| compound | symmetry | system | experiment | functional | remark | result |
|---|---|---|---|---|---|---|
| monoclinic Ag3P11 | Cm, no. 8 | +1% biaxial strain parallel to (100) | - | r2SCAN meta-GGA | - | strain normal to the (100) plane -0.492 % |
| HgAsSb | P3m1 | +2% biaxial strain in the (0001) plane | - | HSE06 hybrid DFT | - | calculated band gap 0.00 eV |
| trigonal AgScTe2 | P3m1, no. 156 | - | - | HSE06 hybrid DFT | - | energy of formation -0.97 eV per atom |
| VC | P-6m2 | - | VC (Fm-3m): Poisson's ratio = 0.22 (298 K) | r2SCAN meta-GGA | - | elastic constant C12 156.8 GPa; elastic constant C13 147.7 GPa; elastic constant C33 726.6 GPa; elastic constant C44 121.8 GPa; largest spin moment on one atom 0.785 μB; Poisson's ratio (Hill average) 0.264 |
| trigonal Mn6O | P-31m, no. 162 | - | - | r²SCAN+SOC | - | density of states within about 0.2 eV of the Fermi level 1.031 states/eV per atom |
| orthorhombic ZrYNO2 | I212121, no. 24 | - | - | SCAN+rVV10 | - | hole mass (harmonic mean over directions) 1.042 m_e |
| rhombohedral SnMgH6 | R-3, no. 148 | - | - | TASK | - | mean electron mass 0.33 electron masses |
| Cs3RbRhO4 | Cm | +1.8% shear strain between [010] and [100] | - | HSE06 hybrid DFT | - | calculated band gap 2.41 eV |
| tetragonal AgFe8 | I4/mmm, no. 139 | - | - | SevenNet-l3i5 (machine-learned potential) | - | volume 12.0 Å³ per atom |
| LiH4PCO3 | P21/c | +1.2% uniaxial strain along [010] | - | r²SCAN+D3(BJ)-ATM | doubtful: the cell may not be fully relaxed | mean electron mass 0.61 electron masses |
| monoclinic C6HF5O | Cc, no. 9 | ε = -3% along [100], all other strain components zero | - | r²SCAN+D3(BJ)-ATM | - | calculated band gap 3.29 eV |
| rhombohedral SnNi2PtSc4 | R-3m, no. 166 | - | - | r2SCAN meta-GGA | - | density 7.092 g/cm³; mean distance to the nearest neighbour 2.768 Å; lattice constant a 4.646 Å; lattice constant c 22.96 Å; mean distance from the Sn site to its 14 nearest neighbours 3.033 Å |